DFT results

crystal; symmetry; case; theory; remark; result
the reaction AlI* → Al* + I* on Al/Co-terminated CoAl(110) precovered with 5.5 P per nm²; -; 0.91 nm² cell; rev-vdW-DF2; "this method puts whole depositions too far uphill; the program warned about an electronic state"; ΔE_rxn (species adsorbed separately) 0.74 eV
CoFe; Pm3̄m; stretched along [111], otherwise unconstrained; PBEsol; past the first instability in PBEsol; transverse strain along [11̄0] at 35% tensile strain -7.1 %
amorphous Ga2O3; -; "O atom (bonded to 3 Ga; 3.82 Å from the defect) at interstitial H (charge +1; as a hydroxyl; nearest metals Ga at 2.4 Å, Ga at 2.5 Å, Ga at 3.0 Å, Ga at 3.1 Å and Ga at 3.2 Å)"; HSE06 on r2SCAN geometries; "such values missed their lab check; a learned potential made the glass"; ¹⁷O C_Q 6.56 MHz
Ge; -; C_Ge–Bi_Ge, at the measured lattice, charge +1, C3v symmetry, local vibrational mode: the highest of 2, 2-fold degenerate; PBEsol; -; harmonic vibrational frequency (64-site supercell, single k-point) 539 cm-1
hydroxylated m-ZrO₂(1̄11) at a bridging OH coverage of 4.5 nm⁻²; -; "surface O atom (bonded to H and Zr, and to Hf of the adsorbate; 0.9 Å above the adsorbate-free surface's top heavy atom) beside intact adsorbed Hf(OMe)4, adsorbate coverage of 0.75 per nm²"; r2SCAN+rVV10; a bond of the surface opens; "r(O-H) 0.96 Å; r(O-Zr) 2.17 Å; d(O–Hf_ads) 2.20 Å"
aqueous Si–N bond cleavage in Si(NH₂)₃-N(SiH₃)₂ (Si3N4 cluster model) by H2O with the assistance of H₃PO₄; -; explicit solvation by 3 further H2O, 1 mol dm⁻³ etchant, associative mechanism as an alternative to the lowest route found; PBE0-D3(BJ)/SMD//B3LYP-D4; "this method missed its lab check; ωB97M-V's Si-N barriers are far below those from measured etch rates"; Gibbs energy of activation at 25 °C taken as the largest increase from the reactants or any preceding minimum 61.6 kJ/mol
the gas-phase protolysis Ta(CH3O)3F2 + CH3OH → Ta(CH3O)4F + HF; -; -; transition-state theory with Eckart tunneling on ωB97M-V//ωB97X-D3(BJ); "this method missed its lab check on rates; a lower saddle may exist"; "log₁₀ reaction probability per collision (100 °C, high-pressure limit) -6.7; log₁₀ reaction probability per collision (200 °C, high-pressure limit) -6.5; log₁₀ reaction probability per collision (300 °C, high-pressure limit) -6.4; log₁₀ reaction probability per collision (400 °C, high-pressure limit) -6.2"
4H-SiC; -; Ga_Si–Be_Si, global-minimum configuration found for each charge state; HSE06; "the spin is unsure; not checked against measurements"; "relaxation volume (charge state -1, electron reservoir at the VBM) 3.7 Å^3; relaxation volume of the defect with charge -1, electron chemical potential at the CBM 3.4 Å^3; ∂E^f/∂ε_biax, (001) plane, tensile ε > 0, q = -1, EF = VBM -6 meV/%; strain derivative of the defect formation energy for uniaxial stress along [100] (tensile strain positive), charge state -1, EF at the VBM, minimum over defect orientations -56 meV/%; max. dE_f/dε over orientations (uniaxial stress ∥ [100], tensile ε > 0, q = -1, EF = E_VBM) 86 meV/%"
RuSi; Pm3̄m; stretched along [221], otherwise unconstrained; r²SCAN; -; minimum acoustic wave modulus ρv_min² (5% strain in tension) 70.8 GPa
Sc-doped Pd(111) (one substitutional Sc in the topmost layer); -; -; BEEF-vdW on rescaled rev-vdW-DF2 geometries; the same calculation in rev-vdW-DF2 missed its lab check on pure metals; "E_sub (Sc replacing Pd, solid Sc and Pd as references) -3.41 eV; seg. energy (ref. like site at depth 4.5 Å, negative favors this site) 0.35 eV"
Au; Fm-3m; free-standing 1.19 nm thick (111) film, 5 atomic layers, with 6.8 H atoms/nm² adsorbed in an ordered layer on the top face; PBEsol on rescaled r2SCAN geometries; not checked against measurements; energy of adsorption per hydrogen atom from 1/2 H₂, negative when bound, neglecting zero-point vibrations -0.04 eV
reaction Ni(tmeda)Cl2* → Ni(tmeda)Cl* + Cl* on Al-terminated Ni2Al3(10-11); -; tmeda: tetramethylethylenediamine; rev-vdW-DF2; "this method missed its lab check; it probably has a faster way to split"; "forward activation barrier from the adsorbed reactant 0.01 eV; Ea,app (from the gas-phase reactant) -4.90 eV"